| Crystal | Symmetry | System | Functional | Remark | Energy of substitution [eV] |
|---|---|---|---|---|---|
| silver(I) carbonate | No. 11 | Se_C center, 1 in 6 | r2SCAN+D3(BJ)-ATM | - | 2.2 |
| GaZn2LiSe4 | No. 121 | Al_Ga center, 1 in 4 | N12 | doubtful: it includes the strain energy of another functional's geometry | -0.4 |
| Bi2GaLa | No. 191 | Ge_Bi center (next to 4 Bi and 4 La), 1 in 24 | HSE06 | doubtful | 0.8 |
| SnAg3 | No. 139 | Zn_Ag center (site 1 of 2), 1 in 24 | PET-OMAD-S (machine-learned potential) | - | 0.1 |
| Sc4InC2S | P-6m2 | Si substituting for In, 1 in 4 | r²SCAN | - | 0.5 |
| ZrNi2Si2 | I4/mmm | Fe substituting for Ni, 1 in 10 | LDA | doubtful: it includes the strain energy of another functional's geometry | 0.5 |
| CaPt4Ga6 | P-6m2 | Hg substituting for Ga (5-fold site), 1 in 18 | vdW-DF-cx | doubtful: it includes the strain energy of another functional's geometry | 0.4 |
| RuMo3 | No. 223 | Cu_Ru center, 1 in 8 | r²SCAN | - | 0.5 |
| MgScAu2Si2 | Amm2 | Ge substituting for Si, 1 in 8 | PBEsol | - | 0.1 |
| A15 AuTa3 | - | Ti_Au center, 1 in 8 | PBEsol | - | -0.5 |
| tantalum mononitride | No. 189 | Li_Ta center (6-fold site), 1 in 18 | PBEsol | - | 1.7 |
| AgAl4 | C2/m | Ge substituting for Al, 1 in 24 | PBEsol | - | 0.3 |
| In4Al3P6As | R3m | Sn substituting for In (site 1 of 4), 1 in 12 | LDA | doubtful: it includes the strain energy of another functional's geometry | 1.2 |
| Pt9Ti2Ge | No. 123 | Cu_Pt center (site 1 of 4), 1 in 18 | PBEsol | - | 0.3 |
| Hf2As | No. 157 | Sb_As center (site 1 of 2), 1 in 9 | r²SCAN | - | 1.7 |
| ordered Ge0.75Si0.25 | No. 5 | Al_Si center (next to 3 Ge and 1 Si), 1 in 6 | HSE06 | - | 0.6 |
| MgZn2-type Os2Yb | - | Sr_Yb center, 1 in 12 | rMS-RPBEl | doubtful: it includes the strain energy of another functional's geometry | 1.8 |
| HfSc2N2 | No. 166 | Y_Sc center, 1 in 14 | r2SCAN+rVV10+SOC | doubtful: it includes the strain energy of another functional's geometry | 0.6 |
| AlAg3 | No. 12 | Pb_Al center, 1 in 8 | HSE06 | doubtful: it includes the strain energy of another functional's geometry | 0.8 |
| AlGa2InP4 | No. 82 | Sn_Al center, 1 in 5 | PBEsol | - | 2.1 |
| α2-trititanium aluminide | - | Hg_Al center, 1 in 12 | TM | doubtful: it includes the strain energy of another functional's geometry | 0.9 |
| Ni5Cr3 | No. 65 | Au_Ni center (site 1 of 3), 1 in 20 | vdW-DF-C09 | doubtful: it includes the strain energy of another functional's geometry | 0.8 |
| melilite CoSr2Ge2O7 | - | Sb_Co center, 1 in 4 | PBEsol | - | 0.6 |
| Co2MnGe | No. 225 | Cd_Mn center, 1 in 8 | PBEsol | - | 1.8 |